DFT results

| Crystal | System | Method | Remark | Result |
|---|---|---|---|---|
| Ti_Ta in an amorphous-Ta2O5 stack between TiN(001) electrodes carrying 5.2×10¹⁴ additional O per cm² | N = 8.6×10¹³ cm⁻², 2.6 Å from the electrode's outermost plane at interface 1, site with 1 N and 6 O bonds | GGA-PBEsol | one site in one model | number of electrons transferred from the defect to the electrode (Bader) -0.32; Bader charge of the Ti atom 2.21 e |
| Hf on Al's site in a stack of amorphous Al2O3 between Mo(110) electrodes with 6.2 more O per nm² | 2.3 Å off the electrode's outermost plane at interface 1, site: 5 O, 8.9×10¹³ per cm² | HSE | one site in one model | number of electrons transferred from the defect to the electrode (Bader) 0.47; Bader charge of the Hf atom 2.60 e |
| C interstitial in an Ru(0001)/amorphous Al2O3/Ru(0001) stack | separation of 1.1 Å from the electrode's top atomic plane facing interface 1, areal concentration 10.5×10¹³ cm⁻² | HSE | one site in one model; run without spin | number of electrons transferred from the defect to the electrode (Bader) -0.57; Bader charge of the C atom -0.64 e |
| Mg on Al's site in a stack of amorphous Al2O3 between TiN(001) electrodes with 5.2 more O per nm² | 2.4 Å from the electrode's outer plane at interface 1, at a site bonded to 1 N + 5 O, 8.6×10¹³ per cm² | r²SCAN | one site in one model | number of electrons transferred from the defect to the electrode (Bader) -0.38; Mg–O bond length, the shortest bond of the Mg atom 1.990 Å; Bader charge of the Mg atom 1.76 e |